Computed values

1. (010) CoCu3 surface (space group C2/m), film thickness 4.9 Å: PBEsol (remark: doubtful) spin polarisation near the Fermi level -55.37 %
2. MnGa2SbO8 (space group Cmmm), Si-on-Ga substitution, substitution level 1/4: r2SCAN+rVV10 spin polarisation near the Fermi level 55.33 %, net spin moment of the cell 5.111 μB, largest spin moment on one atom 2.568 μB
3. (001) Fe4Pd4Ni surface (space group I4/mmm), film thickness 7.2 Å: r2SCAN (remark: doubtful) spin polarisation near the Fermi level -77.34 %
4. (010) Mg13Mn surface (space group C2/m), film thickness 8.7 Å: PBEsol (remark: not the ground state; doubtful) spin polarisation near the Fermi level -21.09 %
5. B2 CoAl (space group Pm-3m), Sb substituting for Co, 1 in 16: r2SCAN spin polarisation near the Fermi level 25.71 %, largest spin moment on one atom 0.852 μB
6. GdTe2 (space group P4/nmm): PBEsol spin polarisation near the Fermi level -73.65 %, largest spin moment on one atom 6.925 μB
7. (110) VSnS4 surface (space group Imma), film thickness 7.4 Å: HSEsol (remark: doubtful) spin polarisation near the Fermi level 4.11 %
8. Ni4Pd3Al (space group Fmmm): PBEsol spin polarisation near the Fermi level -34.16 %, largest spin moment on one atom 0.443 μB
9. SrMoF6 (space group I4/m): BEEF-vdW spin polarisation near the Fermi level 100 %, largest spin moment on one atom 1.722 μB
10. Co2FeAl (space group Fm-3m), Ti-on-Al substitution, substitution level 1/8: LDA (remark: doubtful) spin polarisation near the Fermi level -38.06 %
11. Ti3SnN (space group Cmcm), Fe-on-Ti substitution (15-fold site), substitution level 1/18: HSE06 spin polarisation near the Fermi level -5.59 %, net spin moment of the cell 3.32 μB, largest spin moment on one atom 3.185 μB
12. Mg2Ru2Sn, (100) film, about 10 Å thick (on the ordered crystal's own axes), with Cd for the outermost Mg: HSE06 spin polarisation near the Fermi level -15.15 %, largest spin moment on one atom 0.817 μB